DFT results

| compound | symmetry | system | theory | remark | result |
|---|---|---|---|---|---|
| O_i in a-In-Ga-Zn-O (In:Ga:Zn = 2:1:2) | - | charge 0, as a peroxide ion, with O bonded to Zn at 1.94 Å, Zn at 1.95 Å, and O bonded to Ga at 1.90 Å, Zn at 2.10 Å | r²SCAN | a learned potential made the glass | bond length d(O-O) 1.488 Å; maximum harmonic wavenumber ν̃_max of the defect atoms, host held fixed 864 1/cm; average Bader effective charge of the O in question -0.70 e |
| La on Al's site in a stack of amorphous Al2O3 between W(110) electrodes with 6.2 more O per nm² | - | 9.5 Å from the electrode's outer plane at interface 1, in the amorphous Al2O3, at a site bonded to 5 O, 8.8×10¹³ per cm² | HSE06 | one site in one model; unstable Bader basins | number of electrons the electrode gains from the defect, from Bader analysis 0.01; q_B(La), the net Bader charge 2.20 e |
| Ge-doped tetragonal ZrO2 (P42/nmc) with 6.25% of the cation sites substituted | - | coherent with the (111) plane of the polar phase at 0% biaxial strain, in its own most stable orientation, one SQS supercell (Zr30Ge2O64) | LDA | the same calculation in r2SCAN+rVV10 missed its lab check | tr(ε^S)/3 (static, relative) 34.7; out-of-plane static dielectric constant (constant strain, fourfold axis ~55° from the surface normal) 34.6; lowest principal static κ at fixed strain 21.7; intermediate principal static κ at fixed strain 38.7; maximum principal value of the clamped static dielectric tensor (constant strain) 43.7 |
| Mo(PF2)(PF3)(ads) on Mo(110) | - | - | optB88-vdW//rev-vdW-DF2 | the same calculation in rev-vdW-DF2 missed its lab check; some starts fell apart, so it may be short-lived | formation energy relative to Mo(s), HF(g), PH3(g) and H2(g) -5.05 eV |
| gaseous Al(CH3)2F | - | 10 Pa in a N2 background of 100 Pa | unimolecular rate theory on r2SCAN-D4//PBE0-D3(BJ) | the same calculation in ωB97M-V missed its lab check on main-group rates | log10 of an upper bound on the summed rates of all one-step unimolecular decomposition channels in s⁻¹ at 100 °C -27.3; log10 of an upper bound on the summed rates of all one-step unimolecular decomposition channels in s⁻¹ at 200 °C -17.7; log10 of an upper bound on the summed rates of all one-step unimolecular decomposition channels in s⁻¹ at 300 °C -11.5; log10 of an upper bound on the summed rates of all one-step unimolecular decomposition channels in s⁻¹ at 400 °C -7.1; T(k_tot,upper = 0.01 s⁻¹) for one-step unimolecular decomposition 580 °C |
| Ta substituting for Pt in free-standing monolayer 1T-PtSe2 | - | - | dielectric-dependent range-separated hybrid r2SCAN | such values missed their lab check | charge-state transition level (+/0) referenced to the VBM 1.34 eV; charge-state transition level (+/0) under the CBM 1.13 eV; (+1/0) charge transition level relative to the vacuum level -5.10 eV; charge-state transition level (0/-) referenced to the VBM 2.19 eV; charge-state transition level (0/-) under the CBM 0.28 eV; (0/-1) charge transition level relative to the vacuum level -4.25 eV |
| ReAl6 | Cmcm | V_Al defect, Al on Wyckoff site 8f | PBEsol + defect scattering theory | not checked against measurements; only the initial slope, as a whole at.% may add far less; may not be converged with the cell's size | average residual resistivity per at.% over crystal directions, dilute limit 38.0 μΩ cm per at.% |
| indium substituting for a single silicon atom 3.5 Å beneath the nickel-terminated (100) surface of delta-Ni2Si | - | b < a < c setting | BEEF-vdW on rescaled rev-vdW-DF2 geometries | the same calculation in rev-vdW-DF2 missed its lab check on pure metals; the clean slab may be magnetic | substitution energy E_sub with InH3 gas minus 3/2 H2 as the In reservoir and solid Si as the Si reservoir -0.04 eV |
| initially clean Si(100)-p(2×2) (asymmetric dimers) with 8.5 Cl/nm² added | - | recoil ejection of SiCl3 from the surface, whole SiCl3 group kicked along the outward surface normal, 1 Si–Si bond to the surface, group's Si atom 1.35 Å below the topmost atom, 1.18 nm² cell, 0 K | r2SCAN molecular dynamics | this method missed its lab check on differences between elements' cohesive energies; may be off, as the trajectory didn't conserve energy well; the threshold for a recoil of one of its atoms alone could be quite different | E_th for recoil ejection 3.29 eV; E_th(recoil)/E_removal(frozen atoms) 1.26 |
| ruthenium aluminide (RuAl) | Pm-3m | step (edge ∥ [010]) on the (100) surface (Al termination), unreconstructed, one layer high, from the vicinal (501) surface with terraces 14.9 Å wide, second lowest-energy edge termination in PBEsol at midway chemical potentials, whose least coordinated atom is Al with 8 neighbours, with 0.5 fewer Al atoms per period than the crystal and its terraces would have | PBEsol | the same calculation in r2SCAN+rVV10 missed its lab check | E_step per period (μ halfway between the pure-element limits) 1139 meV; step energy per unit length at chemical potentials midway between the pure-element limits 382.6 meV/Å; E_step per period (Ru-rich, μ_Ru = μ of pure Ru) 832 meV; E_step per period (Al-rich, μ_Al = μ of pure Al) 1446 meV |
| (0001)-oriented β-Si3N4 with 6.0 NH2 and 6.0 NH surface species per nm² | - | band of the N-H stretch of weakly hydrogen-bonded NH bonded to two Si (one mode per cell) at the reacting site before the step N-MoF5* + NH3 → N-MoF4(NH2)* + HF (earlier: MoF6 binds at N-H and loses F as HF; one surface proton had also moved), A_cell = 1.5 nm² | PBEsol | such values missed their lab check in r2SCAN+rVV10 | band position (harmonic approximation) 3120 1/cm |
| C2(ads) on Ru(10-15) | - | - | rev-vdW-DF2 | this method missed its lab check | ΔE_f [CH4(g)/H2(g) reference] 1.92 eV |
| Al(hfac)(CH3)2 adsorbed on Rh(111) | - | hfac: hexafluoroacetylacetonate | detailed balance with unit sticking on r2SCAN+rVV10//rev-vdW-DF2 | the same calculation in rev-vdW-DF2 missed its lab check on binding energies; a bond is so stretched that an adsorbate may be little more than its pieces; some starts fell apart, so it may be short-lived; the slab's lower magnetic state isn't used | log10 of the desorption rate constant in s⁻¹ at 200 °C -15.8; log10 of the desorption rate constant in s⁻¹ at 300 °C -9.4; log10 of the desorption rate constant in s⁻¹ at 400 °C -5.0 |
| monoclinic hafnium oxide | P21/c | Ti_i defect, at the global minimum of its migration energy profile | r²SCAN | a rival form or path lies close; not checked against measurements | lowest eigenvalue of the elastic dipole tensor in charge state +4, with the Fermi level at the VBM (positive for lattice expansion) 4.0 eV; intermediate principal value of the elastic dipole tensor (positive = expansive) for charge state +4, Fermi level at the VBM 17.0 eV; largest principal value of the elastic dipole tensor in charge state +4 with the Fermi level at the VBM (positive for lattice expansion) 29.1 eV |
| gas-phase reaction Li(OH) → Li + OH | - | - | CCSD(T)//PBE0-D3(BJ) | not checked against measurements | bond dissociation enthalpy (BDE) at 298 K 429.3 kJ/mol |
| amorphous 2:1:1 indium-gallium-zinc oxide | - | O atom (bonded to 3 Ga; 3.34 Å from the defect) at an O vacancy (charge 0; the missing O was bonded to 2 Ga and 1 Zn; nearest metals Ga at 1.4 Å, Ga at 1.5 Å, Zn at 2.1 Å, Ga at 2.8 Å and Ga at 3.7 Å) | HSE06 on r2SCAN geometries | such values missed their lab check; a learned potential made the glass | ¹⁷O quadrupole coupling constant (C_Q) 6.11 MHz |